{"compound": "CoNi5Si3", "space_group": "Amm2, no. 38", "method": "HSE06", "calculated bandgap energy [eV]": 0.0}
{"compound": "EuAgSeF", "space_group": "P4/nmm, no. 129", "method": "MGGAC", "magnetization M [μB per atom]": 1.7}
{"compound": "MnAlB", "space_group": "Cmmm, no. 65", "system": "in the unit cell of MnGaB", "method": "r²SCAN", "density of electronic states g(E) within roughly 0.2 eV on either side of the Fermi level [states/eV per atom]": 0.373}
{"compound": "Pb4SnS4Te", "space_group": "I4mm", "method": "HSEsol", "calculated smallest direct gap [eV]": 0.851}
{"compound": "Ta8Ru3Mg", "space_group": "P4/mmm, no. 123", "method": "BEEF-vdW", "density of electronic states g(E) within roughly 0.4 eV on either side of the Fermi level [states/eV per atom]": 0.858}
{"compound": "La6UO12", "space_group": "R-3, no. 148", "system": "biaxial ε∥ = +1%, (0001) plane", "method": "HSE06", "calculated bandgap energy [eV]": 3.7}
{"compound": "BaAs2O4", "space_group": "R-3m, no. 166", "method": "HSE06+D3", "mass per unit volume [g/cm3]": 4.907, "avg. NN distance rNN [angstrom]": 1.972, "cell length a [angstrom]": 3.742, "c lattice constant [angstrom]": 29.40, "mean radius of the first coordination shell around the arsenic site [angstrom]": 1.725}
{"compound": "Cs4AuH3", "space_group": "Fmmm, no. 69", "system": "chemically ordered, Fmm2", "method": "TPSSh", "calculated bandgap energy [eV]": 2.6}
{"compound": "Co2ZrSi2", "space_group": "I4/mmm, no. 139", "system": "-2% uniaxial deformation along [100]", "method": "TPSS", "calculated bandgap energy [eV]": 0.0}
{"compound": "ScInGaAlSe6", "space_group": "R3, no. 146", "method": "SevenNet-0+D3(BJ) (machine-learned potential)", "bulk modulus [GPa]": 40}
{"compound": "Fe2CoPt3", "space_group": "P2/m, no. 10", "method": "WC", "magnetization M [μB per atom]": 1.5}
{"compound": "V3Al2C2N3", "space_group": "R3m, no. 160", "method": "r²SCAN", "formation energy per atom [eV per atom]": -1.0}